At the dielectric-dependent range-separated hybrid r2SCAN level, an adsorbed Ti atom on suspended monolayer WSe2 (2H phase) under 2% biaxial compression (remark: a charge is only barely stable) shows an upper end of the range of stable charges of 2 e and a minimum stable charge state of -1 e. According to harmonic transition-state theory on r2SCAN+rVV10//rev-vdW-DF2, O3* → O2* + O* on Rh(111) already carrying 4.0 × 10¹⁴ Cl adatoms/cm² (1.01 nm² cell) (remark: the same calculation in rev-vdW-DF2 missed its lab check on clean surfaces' barriers; a stray imaginary mode, so a lower structure may lie near; any barrier to entering the layer is left out; no saddle was found on the path; the slab's lower magnetic state isn't used) has a base-10 logarithm of the reaction probability per incident gas molecule at 300 °C, if not blocked by the layer of 0.0. According to RPBE//rev-vdW-DF2, Ti(CH3)Cl3* → Ti(CH2)Cl3* + H* on the Si/Ti-terminated C54-TiSi2(131) surface (lattice parameters a < b < c) (remark: a lower path, on which other bonds change too, may exist; it probably has a faster way to split) has an activation energy from the adsorbed reactant of 1.38 eV and a transition-state energy relative to the gas-phase reactant of -0.11 eV. According to r2SCAN on r2SCAN+rVV10 geometries, one CO2 molecule in non-crystalline GeS2 (remark: not checked against measurements; a learned potential made the glass; in some cells a structure isn't fully relaxed, or the barrier is only a lower bound for its path) has a median diffusion barrier over 5 cells (highest point on the lowest-barrier path through the glass, relative to the lowest-energy site) of 0.76 eV. At the PBEsol on rescaled r2SCAN geometries level, P bound to the Nb vacancy in NbSi2 in No. 180 (P next to 4 Nb and 9 Si, host Si displaced off the lattice sites, including the vacancy's formation, P taken from P2 gas, removed Nb referred to the pure element) (remark: not checked against measurements) shows a solution energy without ZPE correction of 2.98 eV and a heat of solution with the ZPE correction calculated in r2SCAN of 3.01 eV. At the r2SCAN ΔSCF on r2SCAN+rVV10 geometries level, an Al atom (bonded to C and 2 Cl, and to Si of the surface) of intact adsorbed AlMeCl2 on bare Pnma-NiSi(010) (shortest cell edge along b) (coverage 0.89 per nm²) (remark: its lab check passed, but had no case like this; the thin slab distorts; the surface is metastable, as it has a lower form; its calibration, in a metal, may not carry over; at best metastable, as a reacted form is lower) shows an Al 2p3/2 binding energy (referenced to the Fermi level, calibrated to one measured line) of 73.53 eV. At the HSE06 ΔSCF on r2SCAN+rVV10 geometries level, a C atom (in C2H3O2; bonded to 2 O and C) of reacted acetic acid (split into C2H3O2 (on Zn) and H (on O)) on hydroxylated wurtzite ZnO(10-10) (OH_t 3.0 nm⁻², OH_br 3.0 nm⁻², H2O 3.0 nm⁻²) (coverage 0.75 per nm²) (remark: not checked against measurements; other products may be lower; less sure, as electrons probably drifted into a level that the hole pulls down) shows a C 1s CLS vs. the C site with 2 O and one C as bonded neighbors in gas-phase AcOH of -1.90 eV. According to DFT-r2SCAN, hydrogen in an interstitial position paired with a carbon atom occupying an arsenic lattice site (H_{i}–C_{As}) in cubic BAs in No. 216 (charge -1, C3v symmetry, local vibrational mode: the 3rd highest of 7 found about its light atoms, 2-fold degenerate) (remark: further local modes may be missing) has a ¹²C→¹³C isotope shift of the harmonic frequency for the defect's C atom of -20.4 cm^-1. According to r2SCAN with half a core hole, an O atom (neighbours Ga at 1.83 Å (which has 4 O), Ga at 1.90 Å (4 O), Ga at 1.93 Å (5 O)) in a-Ga-Zn-O (cation ratio Ga:Zn = 1:1) (defect-free, quenched sample 7, 1 eV broadening, energy scale calibrated to ZnO's measured peak) (remark: not checked against measurements; a learned potential made the glass) has an oxygen K-edge photoabsorption cross section at peak 1 of 2 of 1.45 Mb and a X-ray absorption cross-section σ at the 2nd of 2 O K-edge peaks of 0.68 Mb. According to ωB97M-V/SMD//B3LYP-D4, aqueous-phase rupture of the Si–O linkage by H2O in gallium silicate modeled as the cluster SiF3-OGa(OH)2(H2O) (3 further explicit waters, in pure water, associative path) (remark: this method missed its lab check; includes the metal's uptake of water; the metal may hold too few waters; forms with a further bridge, which can be much lower, were left out) has a product-complex free energy at 25 °C, referenced to the free reactants of -4.3 kJ mol⁻¹. At the DFT-r2SCAN level, P on S's site in zinc-blende ZnS in F-43m (charge +3) shows a net Bader charge of one zinc atom located 2.3 Å from the centre of the defect of 0.86 e, a net Bader charge of one zinc atom located 2.4 Å from the centre of the defect of 0.88 e, a net Bader charge of one sulfur atom located 2.6 Å from the centre of the defect of -0.79 e, a net Bader charge of one sulfur atom located 2.8 Å from the centre of the defect of -0.79 e, a net Bader charge of one zinc atom located 3.0 Å from the centre of the defect of 0.91 e and a net Bader charge of one zinc atom located 3.6 Å from the centre of the defect of 0.91 e. At the HSE06 ΔSCF on r2SCAN+rVV10 geometries level, a C atom (bonded to 3 H and N; one of 6 alike) of intact adsorbed SiH(NMe2)3 on clean m-ZrO2(-111) (coverage 0.75 per nm²) (remark: its lab check passed, but had no case like this) shows a C 1s BE (vs. E_vac of the adsorbate-free surface, one-point calibration to experiment) of 290.59 eV.